| Crystal | Symmetry | Case | Method | Remark | Computed band gap [eV] |
|---|---|---|---|---|---|
| Ba4Ag3AuAs2P2 | #44 | - | GGA-PBEsol | doubtful: it relaxed to a cell whose proportions differ from the given one's by over 8% | 0.00 |
| NbCuNi6 | #65 | 8 GPa | HSE06 hybrid DFT | - | 0.00 |